{"formula": "ZrTa3O6", "sg": "R-3", "xc": "r2SCAN+D3(BJ)-ATM", "mean electron effective mass [m_e]": 2.61}
{"formula": "scandium indium gallium oxide ScIn2GaO6", "sg": "P-6m2", "xc": "vdW-DF3-opt1", "mean electron effective mass [m_e]": 0.24}